[r2SCAN+rVV10] MoTe(10-10) surface in #176: surface energy = 0.17 J/m2
[DFT (PBEsol)] Nb5Ba2O9(201) surface in #123: surface energy = 1.47 J/m2
[r2SCAN+rVV10] TcCd8Hg3Te12(10-1) surface in #1: surface energy = 0.34 J/m2
[r2SCAN+D4] Sb4SeS2(10-17) surface in #166: surface energy = 0.44 J/m2